Simulation summary

Formula; Space group; Method; Remark; E_f [eV per atom]
orthorhombic ordered CaAl2Sn0.5Ge0.5; Cmmm; r2SCAN+D3(BJ); doubtful: it includes the strain energy of another functional's geometry; -0.18